{"formula": "rutile tin dioxide", "case": "vacancy–Sb defect pair (V_Sn–Sb_Sn), charge -2, spin 1/2, about C1 symmetry, nucleus: Sn with 6 O at 1.94 to 2.10 Å, 4.73 Å from the atom with the most spin", "xc": "HSE06", "remark": "not fully relaxed; the isotropic part lacks core polarization", "smallest-magnitude ¹¹⁹Sn A-tensor principal component [MHz]": 10.1, "intermediate-magnitude principal value of the ¹¹⁹Sn hyperfine tensor [MHz]": 13.4, "largest-magnitude ¹¹⁹Sn A-tensor principal component [MHz]": 13.5}